When B2Cr5P (I4/mcm, No. 140) is calculated with G0W0@r2SCAN, the lifetime of electrons at 2 eV by G0W0 is 3.5 fs, the inelastic mean free path of electrons at 2 eV by G0W0 is 0.5 nm, the inelastic mean free path of electrons at 5 eV by G0W0 is 0.3 nm, the lifetime of holes at 2 eV by G0W0 is 4.9 fs and the inelastic mean free path of holes at 2 eV by G0W0 is 0.8 nm.
When Ruddlesden–Popper O10Sr4Ti3 is calculated with r2SCAN+rVV10, the net magnetic moment is 0.00 μB per atom.
We ran HSE on Ba4O6Rh (I4/mmm, No. 139) and found that its calculated band gap is 0.00 eV.
We ran r²SCAN on As3NaNi4 (P4/mmm, No. 123) and found that its root-mean-square Fermi velocity is 4.55 10⁵ m/s, its plasma frequency along a is 5.22 eV, its plasma frequency along b is 5.22 eV and its plasma frequency along c is 3.28 eV.